compound, symmetry, case, theory, remark, static ε_r
orthorhombic ordered In0.8Ga0.2P, No. 44, -, GGA-PBEsol, doubtful, 14.2
monoclinic AsKO5Zr, No. 15, -, GGA-PBEsol, -, 21.4
Li2PtO3, C2/m, +0.75% uniaxial strain along [100], r²SCAN, -, 18.6
Ca2SbBr, R-3m, -, GGA-PBEsol, doubtful, 17.0